Calculated properties

* NaLi2LaP2 (space group P-3m1), (10-10) surface, 11.1 Å film: BLYP+D3 computed smallest direct gap 0.824 eV
* B5P2AsSb2 (space group Imm2), (010) surface, 3.4 Å film: HISS computed smallest direct gap 1.843 eV
* AgBS2, thin film exposing the (001) face, roughly 9 angstroms thick, using the ordered phase's crystallographic axes: hybrid DFT (HSE06) computed smallest direct gap 2.821 eV
* LaH2Cl (space group R-3m), sheet, 3 layers: HISS computed smallest direct gap 3.971 eV, hole mass (harmonic mean over directions) 0.281 m_e
* Cd4HgSSe4 (space group Imm2): hybrid DFT (HSE06) computed smallest direct gap 1.184 eV
* rubidium tin trichloride(010) surface (space group Amm2), 7.6 Å thick: hybrid DFT (HSE06) (remark: doubtful: the cells may differ in a second way, such as a distortion that only some of them made, so their differences needn't come from the stated change) computed smallest direct gap 3.646 eV
* ordered Cd0.2Zn0.8Se0.2Te0.8(11-20) surface (space group R3m), 4.3 Å thick: hybrid DFT (HSE06) computed smallest direct gap 3.118 eV
* RbMgAgTe2(100) surface (space group I-4m2), 13.4 Å thick: HISS+SOC (remark: doubtful: the cells may differ in a second way, such as a distortion that only some of them made, so their differences needn't come from the stated change) computed smallest direct gap 2.442 eV
* anatase titanium dioxide: LAK computed smallest direct gap 3.038 eV [observed: smallest direct gap 3.5 eV (anatase)]
* Hf2SnSe6 (space group P-31m), ultrathin sheet, 1 ML: HSE06+D3 computed smallest direct gap 1.487 eV
* Ba2BiI (space group R-3m): r2SCAN+D4+SOC computed smallest direct gap 0.940 eV
* Li2TlCl3 (space group Immm): r2SCAN+SOC computed smallest direct gap 4.023 eV
* ordered InTe0.5Se0.5 (space group Cm), ultrathin sheet, layer count 4: HISS computed smallest direct gap 2.032 eV, hole mass (harmonic mean over directions) 1.654 m_e
* potassium hexafluorophosphate (space group R-3): DFT-PBEsol computed smallest direct gap 7.266 eV
* CsCaSbCl6(11-20) surface (space group P312), 14.0 Å thick: DFT (r2SCAN) computed smallest direct gap 3.598 eV
* Li2PbGeSe4 (space group I-42m): hybrid DFT (HSE06) computed smallest direct gap 2.497 eV
* GeSi5 (space group P2/c): optB88-vdW computed smallest direct gap 0.683 eV
* GaAl2P3 (space group C2221): DFT-PBEsol computed smallest direct gap 1.468 eV
* SnPS3 (space group R-3): HSEsol computed smallest direct gap 2.319 eV
* Hg3STe2 (space group Imm2), (010) surface, 6.7 Å film: hybrid DFT (HSE06) computed smallest direct gap 1.526 eV
* BaCuBi (space group I41md), (110) surface, 6.6 Å film: HISS computed smallest direct gap 1.127 eV
* cesium strontium chloride(100) surface (space group P4/mbm), 7.8 Å thick: HSE12s computed smallest direct gap 6.243 eV
* Mg2CdHgTe4 (space group P3m1): HISS computed smallest direct gap 1.622 eV, hole mass (harmonic mean over directions) 0.277 m_e
* barium thioaluminate, thin film exposing the (100) face, roughly 8 angstroms thick, using the ordered phase's crystallographic axes: HISS computed smallest direct gap 5.024 eV